First-principles data

rMS-RPBEl gives PdAuSn$_8$ in P2/c, No. 13 (remark: doubtful: it includes the strain energy of another functional's geometry) an energy of formation of -0.21 eV per atom.